DFT results

1. P21/c-phase HfO2 doped with tin (3.12% of cations) and containing uncompensated oxygen vacancies (3.12% of oxygen sites), fully relaxed Hf31SnO62 supercell, one special quasi-random structure: HSE06 (remark: not checked against measurements) calculated band gap (counting any defect levels) 2.6 eV
2. RuAl/HfO2/RuAl capacitor (polar Pca2_1 (001) film, (110) electrodes, short-circuited), 8 cation planes thick, CsCl-type RuAl strained to fit the film, abrupt single-domain model, polarization counted from cubic fluorite, at the interface that the polarization points toward: r2SCAN+rVV10 (remark: not checked against measurements) areal density of contacts from the film's O to the electrode's Al 3.8 per nm², shortest length of contacts from the film's O to the electrode's Al 1.97 Å, mean length of contacts from the film's O to the electrode's Al 2.01 Å, areal density of contacts from the film's O to the electrode's Ru 6.4 per nm², shortest length of contacts from the film's O to the electrode's Ru 2.14 Å, mean length of contacts from the film's O to the electrode's Ru 2.26 Å